Computed values

At the GGA-PBEsol level, ZnFeSb (space group P4/nmm, no. 129) (in the unit cell of CuFeSb) shows a lowest optical phonon at the zone centre (negative if imaginary) of 106.3 cm⁻¹.